Calculated properties

- LiNaPb2Br6 (R3): HSE06 hybrid DFT crystallographic density D_x 4.772 g/cc, mean nearest-neighbor separation 2.855 angstrom, cell parameter a 7.463 angstrom, lattice parameter c 19.99 angstrom, mean Br–neighbor distance (4 nearest neighbors) 2.973 angstrom
- ordered Mg₀.₂₅Cd₀.₇₅S₀.₇₅Se₀.₂₅ (P3m1), neutral Cd-site vacancy (V_Cd) (site 3 of 3), supercell of 32 atoms: BLYP (remark: doubtful) calculated largest gap near E_F 1.464 eV
- ZnSnPSb (I2₁2₁2₁), Se at the P position (Se_P), on 1 of 8 sublattice sites: DFT (PBEsol) calculated electronic gap between occupied and empty levels 0.000 eV
- ordered LaZn₃Si₀.₅Ge₀.₅ (Amm2): HSE06 hybrid DFT calculated VBM–CBM gap 0.00 eV
- BaInTaO₅ (C2/c), (110) facet, 11.0 Å thick film: HSE06 hybrid DFT calculated smallest direct gap 4.262 eV
- ZrCoNiIn (F4̄3m): DFT-LDA N(E) within ~0.4 eV of E_F 0.842 states/eV per atom, spin polarisation of the electronic states near the Fermi level -5.05 %, largest atomic spin magnetic moment 0.370 Bohr magnetons
- RuCo₄Al₅ (P4/mmm), (101) facet, 11.2 Å thick film: r2SCAN meta-GGA (remark: doubtful) E_vac − E_F 4.05 eV
- HfSn3S2Se6 (Pm), Te substituting for S (next to 3 Sn), 1 in 8: HSE06+D3(BJ) (remark: doubtful: it includes the strain energy of another functional's geometry) substitution energy 0.80 eV
- LaZn₅Ga₇ (C2), neutral Ga-site vacancy (V_Ga) (next to 5 Ga, 2 La and 5 Zn), 26 atoms per supercell, pure elements as reference: HSE06 hybrid DFT (remark: doubtful: it includes the strain energy of another functional's geometry) formation enthalpy -0.24 eV
- ScTi₂InC (P2/m): r2SCAN meta-GGA N(E) within ~0.4 eV of E_F 0.651 states/eV per atom
- ordered TiPdNiIn₀.₅Al₀.₅ (P4̄m2), Ag at the Pd position (Ag_Pd), on 1 of 8 sublattice sites: r²SCAN+rVV10 substitution energy 1.48 eV
- CdHg₅Se₂Te₄ (Cm), neutral Se-site vacancy (V_Se) (next to 4 Hg), supercell of 36 atoms: HSE06 hybrid DFT calculated largest gap near E_F 0.610 eV, calculated electronic gap between occupied and empty levels 0.610 eV
- B11 TiAg (P4/nmm), Pb at the Ti position (Pb_Ti), on 1 of 16 sublattice sites: r2SCAN meta-GGA substitution energy 0.79 eV
- Ni2P2O7 (C2/m): DFT-LDA (remark: not the ground state) largest atomic spin magnetic moment 1.614 Bohr magnetons
- SnSi₂Ge₃ (Pmm2), Al at the Sn position (Al_Sn) (site 2 of 2), on 1 of 8 sublattice sites: PET-OMat-S (machine-learned potential) substitution energy -0.14 eV
- Pb4SSe3 (P4/mmm), neutral Se vacancy (site 1 of 2), 32-atom cell, from the pure elements: r2SCAN meta-GGA formation enthalpy 2.49 eV
- GaAlS₂Se (Cm), neutral Ga on the Al site (Ga_Al), supercell of 30 atoms: TM calculated largest gap near E_F 2.011 eV, calculated electronic gap between occupied and empty levels 2.011 eV
- Sc₄Rh₅In (P4/mmm), neutral Rh-site vacancy (V_Rh) (next to 6 Rh and 8 Sc), 40 atoms per supercell, pure elements as reference: SevenNet-l3i5 (machine-learned potential) formation enthalpy 2.19 eV
- Ga₂AlN₂P (Imm2), (100) facet, 10.2 Å thick film: DFT (PBEsol) surface formation energy 1.01 J m⁻²
- Mg2PdGa3 (P63/mmc), (10-10) surface, 9.0 Å film: r²SCAN+D3(BJ) N(E) within ~0.2 eV of E_F 0.345 states/eV per atom
- MnFe₂Ni₃ (P4/nmm): r2SCAN meta-GGA (remark: doubtful: it relaxed to a cell whose proportions differ from the given one's by over 8%) magnetization M 1.99 μ_B/atom
- V₇Co (Im3̄m), Zr at the vanadium position (Zr_V) (next to 8 V), on 1 of 28 sublattice sites: DFT (PBEsol) N(E) within ~0.4 eV of E_F 1.304 states/eV per atom
- Pt₂In₃ (P3̄m1), Ag at the Pt position (Ag_Pt), 8.33% Ag-doped: r2SCAN meta-GGA cell parameter a 4.577 angstrom, lattice parameter c 5.586 angstrom, average distance from the impurity site to the 11 nearest atoms 2.942 angstrom, relative change in volume per atom 0.776 %
- MnFe₂MgN (P4/mmm): r2SCAN meta-GGA N(E) within ~0.4 eV of E_F 0.492 states/eV per atom, spin polarisation of the electronic states near the Fermi level -71.66 %, polycrystalline shear modulus in the Voigt-Reuss-Hill approximation 61.61 GPa, VRH-averaged elastic modulus E 162.8 GPa, elastic constant C11 285.6 GPa, elastic constant C12 128.9 GPa